First-principles data

Formula  Symmetry  Method  Result  expt.
rutile titania  -  DFT-r2SCAN  ε_inf 7.00; lowest optical phonon frequency at Γ 75 cm⁻¹; highest phonon frequency at Γ with the non-analytical term correction 811 cm⁻¹; mean infrared-active phonon frequency 85 cm⁻¹  electronic permittivity 7.37 (rutile, weighted mean over directions)
AgInS2  R-3m  DFT-r2SCAN  ε_inf 9.76  -